## monoclinic Au₅Cu₅Sn₂ in #3, 1:1 superlattice
DFT-HSE06 results
calculated band gap: 0.00 eV

## monoclinic O₈Si₂SnZr in #13, 2:2 superlattice
DFT-HSE06 results
calculated band gap: 4.51 eV